Computed values

| crystal | symmetry | system | functional | remark | γ_surf [J m⁻²] |
|---|---|---|---|---|---|
| NaMoO₃F (0 1 0) surface | P2₁/m, no. 11 | slab thickness = 7.4 Å | PET-MAD-S 1.6 (machine-learned potential) | - | 0.4 |
| WPd₈ (1 1 0) surface | I4/mmm, no. 139 | slab thickness = 11.6 Å | SevenNet-0 (machine-learned potential) | - | 1.3 |
| GaAl₂P₂Sb (1 0 0) surface | I4̄m2, no. 119 | slab thickness = 8.0 Å | PET-OMat-S (machine-learned potential) | - | 0.6 |
| Sc3CoCu2 | P4/mmm | (101) surface, 9.0 Å film | PET-OMat-S (machine-learned potential) | - | 1.4 |
| ScRh3 | Pm-3m | (311) surface, 7.0 Å film | HISS | doubtful: it includes the strain energy of another functional's geometry | 2.3 |
| RhPdZnAl | P4mm | (110) surface, 8.5 Å film | HSE12s | doubtful: it includes the strain energy of another functional's geometry | 1.6 |
| NiAu₆Cu₅ (0 0 1) surface | Immm, no. 71 | slab thickness = 11.9 Å | LDA | doubtful: it includes the strain energy of another functional's geometry | 1.9 |
| CaGaI₃ (1 1 0) surface | C2/m, no. 12 | slab thickness = 19.4 Å | GGA-PBEsol | - | 0.2 |
| Pt₃Ag (112̄0) surface | R3̄m, no. 166 | slab thickness = 6.9 Å | r²SCAN | - | 1.8 |
| Ta₂NbGe₂ (1 0 0) surface | P4/mbm, no. 127 | slab thickness = 6.8 Å | GGA-PBEsol | - | 2.4 |
| Au₅Ag (1 0 0) surface | Cmmm, no. 65 | slab thickness = 12.4 Å | HSE | doubtful: it includes the strain energy of another functional's geometry | 0.9 |
| SrPdGa₂ (112̄0) surface | R3̄m, no. 166 | slab thickness = 10.8 Å | LDA | doubtful: it includes the strain energy of another functional's geometry | 1.1 |
| YSc₅P₆ (0 1 0) surface | C2/m, no. 12 | slab thickness = 11.3 Å | PET-MAD-S 1.6 (machine-learned potential) | - | 1.7 |
| Cd₂ZnS₃ (101̄0) surface | P6₃mc, no. 186 | slab thickness = 10.4 Å | Stillinger-Weber (force field) | - | 0.8 |
| YScTe3 | P21/m | (010) surface, 4.2 Å film | optPBE-vdW | doubtful: it includes the strain energy of another functional's geometry | 0.5 |
| Ru₂Pt₃ (101̄1) surface | R3̄m, no. 166 | slab thickness = 7.0 Å | optB88-vdW | doubtful: it includes the strain energy of another functional's geometry | 2.5 |
| Sc2PBi | R3m | (11-20) surface, 3.7 Å film | PET-OMAD-S (machine-learned potential) | - | 1.0 |
| Li₂O (1 1 0) surface | P4₂/mnm, no. 136 | slab thickness = 9.1 Å | SevenNet-0 (machine-learned potential) | - | 0.5 |
| AgAlS2 | Pna21 | (010) surface, 7.9 Å film | LDA | doubtful: it includes the strain energy of another functional's geometry | 0.6 |
| FeNb₂O₆ (0 0 1) surface | C2/m, no. 12 | slab thickness = 11.9 Å | HISS | doubtful: it includes the strain energy of another functional's geometry | 1.1 |
| Nb₂CoAl₃ (101̄0) surface | P6₃/mmc, no. 194 | slab thickness = 13.3 Å | optB86b-vdW | doubtful: it includes the strain energy of another functional's geometry | 2.2 |
| YB₆ (1 1 0) surface | Pm3̄m, no. 221 | slab thickness = 8.6 Å | HISS | doubtful: it includes the strain energy of another functional's geometry | 3.1 |
| Fe5AlSi4 | P4/mmm | (101) surface, 10.8 Å film | PET-OMat-S (machine-learned potential) | - | 2.7 |
| W₃Mo₂Ni (0 1 0) surface | Amm2, no. 38 | slab thickness = 9.7 Å | EAM (force field) | - | 2.6 |